{"formula": "amorphous indium zinc oxide with an atomic In:Zn ratio of 1:2", "case": "O atom (bonded to 1 In and 3 Zn; to 2 In and 3 Zn without the defect; 2.69 Å from the defect) at interstitial H (charge -1; as H on metal; nearest metals Zn at 1.5 Å, In at 2.2 Å, Zn at 2.5 Å, In at 2.6 Å and Zn at 2.8 Å)", "xc": "LAK on r²SCAN geometries", "remark": "such values missed their lab check; a learned potential made the glass; usually not the lowest form at this charge; includes a lasting rearrangement of the glass", "oxygen-17 quadrupolar coupling C_Q [MHz]": 3.55}